cubic GeO<sub>4</sub>Ti (F-43m, cubic) by PBEsol => calculated direct band gap 4.295 eV
tetragonal Cl<sub>5</sub>Cs<sub>3</sub>Zn (I4/mcm, tetragonal), constrained to the Rb<sub>3</sub>ZnCl<sub>5</sub> lattice by HSE06@PBE => calculated direct band gap 6.059 eV
orthorhombic Cd<sub>2</sub>SeTe<sub>2</sub>Zn (Imm2, orthorhombic), under +4.5% shear between [010] and [001] by HSE06@PBE => calculated direct band gap 1.469 eV
tetragonal AlH<sub>4</sub>Rb (I-4m2, tetragonal) by B3LYP => calculated direct band gap 5.866 eV
orthorhombic AlB<sub>3</sub>N<sub>4</sub> (Pmm2, orthorhombic) by PBEsol => calculated direct band gap 2.678 eV
Sr2HfSnO6 (P4/mmm), at 16 GPa by r2SCAN => calculated direct band gap 4.569 eV
rhombohedral GaInO<sub>3</sub> (R-3, rhombohedral) by PBEsol => calculated direct band gap 1.851 eV [measured: GaInO3 (β-Ga2O3 type, C2/m): band gap 3.3 eV (approximate)]
CuIn2PS2 (I-4m2) by SCAN => calculated direct band gap 0.202 eV
rhombohedral AlGa<sub>2</sub>InO<sub>6</sub> (R3, rhombohedral), -1.5% uniaxial strain parallel to [1-100] by PBE+D4 => calculated direct band gap 2.566 eV
cubic AlMg<sub>2</sub>O<sub>6</sub>Ta (Fm-3m, cubic) by HSE06@PBE => calculated direct band gap 3.208 eV
trigonal C<sub>6</sub>Si<sub>5</sub>Sn (P3m1, trigonal), (10-10) biaxial strain, ε = -2.4% by HSE03 => calculated direct band gap 3.072 eV
Mg2SSe (P-4m2), +0.5% uniaxial strain along [110] by vdW-DF2 => calculated direct band gap 2.701 eV